Calculated properties

PBE0-D3(BJ)//ωB97X-D3(BJ) predicts that the gas-phase dissociative electron attachment e⁻ + GeOF → GeO⁻ + F (remark: not checked against measurements) has a minimum energy thermochemically required for the reaction at 0 K of 2.34 eV.